{"compound": "ordered InTe0.5Se0.5", "space_group": "#156", "system": "2D form, 2 layers", "method": "r²SCAN+D3(BJ)", "cleavage energy [J/m^2]": 0.25}
{"compound": "Bi2Mo3Zr3", "space_group": "#155", "method": "PBE", "density of states N(E) averaged over approximately EF ± 0.4 eV [states/eV per atom]": 0.753}
{"compound": "MnSi2", "space_group": "I4/mcm", "method": "PBEsol", "density of states N(E) averaged over approximately EF ± 0.4 eV [states/eV per atom]": 0.664}
{"compound": "rhombohedral V2O3(0001) slab", "system": "9.5 Å film", "method": "PBEsol", "WF [eV]": 3.28, "experiment": "V2O3 (R-3c): work function 4.9 eV (average for clean surface)"}